| Compound | System | Method | Remark | Result |
|---|---|---|---|---|
| reaction HCOOH* → HCO* + OH* on Rh(111) precovered with 2.5 Me-amd per nm² | 1.57 nm² cell, Me-amd: N,N'-dimethylacetamidinate | harmonic transition-state theory on r2SCAN+rVV10//rev-vdW-DF2 | the same calculation in rev-vdW-DF2 missed its lab check on clean surfaces' barriers; the barrier may be too high, as the path starts above the reactants' lowest state; the slab's lower magnetic state isn't used | base-10 logarithm of the forward reaction rate constant in s⁻¹ at 200 °C 7.8; base-10 logarithm of the forward reaction rate constant in s⁻¹ at 300 °C 8.3; base-10 logarithm of the forward reaction rate constant in s⁻¹ at 400 °C 8.8; log10 of the reverse rate coefficient in s⁻¹ per surface site at 300 °C, for unit coverages of the reacting species 6.8 |
| polar orthorhombic (Pca21) HfO₂ with Sn on 6.25% of the cation sites | (111) film at 0% biaxial strain, one quasi-random Hf30Sn2O64 cell, uniform polarization reversal with the polar and spacer layers swapping roles | r2SCAN+rVV10 | - | mean anion displacement between the two polarization states, relative to the cations 0.561 angstrom; effective charge per anion over the polarisation reversal path -1.93 e |